Calculated properties

At the ωB97X-D3(BJ) level, the protonolysis reaction Ta(OH)<sub>2</sub>Br<sub>3</sub>(g) + H<sub>2</sub>O(g) → Ta(OH)<sub>3</sub>Br<sub>2</sub>(g) + HBr(g) shows a ΔS<sub>rxn</sub> at 298 K and 1 bar of 8.2 J/(mol K) and a ΔZPE of reaction of -6.7 kJ/mol. According to ωB97X-D3(BJ), the gas-phase protolysis WOF4 + H2O2 → WO(OOH)F3 + HF has a ΔS<sub>rxn</sub> at 298 K and 1 bar of -15.0 J/(mol K) and a ΔZPE of reaction of -4.6 kJ/mol.